DFT results

According to r2SCAN meta-GGA, an O atom (bonded to 1 In, 1 Ga and 1 Zn; 3.74 Å from the defect) at an O vacancy (charge +2; the missing O was bonded to 1 In and 3 Zn; nearest metals Zn at 2.2 Å, In at 2.2 Å, Zn at 2.4 Å, Zn at 2.5 Å and Zn at 3.3 Å) in amorphous InGaZnO4 (remark: not checked against measurements; a learned potential made the glass; without the cell's charged background, about 0.2 eV higher per unit of positive charge; with the core hole its sign may differ) has an initial-state oxygen 1s core-electron binding energy minus its mean value in the film without defects of -0.04 eV and an O 1s binding energy shift without final-state effects, relative to the same atom in the absence of the defect of 0.21 eV.
According to collision theory for hard spheres 5 Å across, the gas-phase abstraction MoHCp(CO)3 + OH → MoCp(CO)3 + H2O (remark: not checked against measurements; no saddle was found, and the real rate may be far lower) has an upper bound on log10 k_HPL at 100 °C (k in cm³/molecule/s) of -9.3, an upper bound on log10 k_HPL at 200 °C (k in cm³/molecule/s) of -9.2, an upper bound on log10 k_HPL at 300 °C (k in cm³/molecule/s) of -9.2 and an upper bound on log10 k_HPL at 400 °C (k in cm³/molecule/s) of -9.1.